According to r²SCAN, an O atom (bonded to 1 In, 1 Ga and 1 Zn at 1.87 to 2.03 Å) in amorphous indium gallium zinc oxide with an atomic ratio of In:Ga:Zn = 3:1:1 (defect-free quenched configuration #8) (remark: such values missed their lab check; a learned potential made the glass) has a nuclear quadrupole coupling constant C_Q of ¹⁷O of 4.68 MHz and a quadrupolar asymmetry of 0.34.